rhombohedral TiRu4NiAl2 (space group R-3m, #166), neutral Ru monovacancy (14-fold site), cell size N_atoms = 32; HSE; N(E) within ~0.4 eV of E_F: 0.412 states/eV per atom
CoNi2B (space group Cmcm), (110) surface, 5.2 Å film; MACE-MPA-0 (machine-learned potential); E_surf: 2.61 J/m^2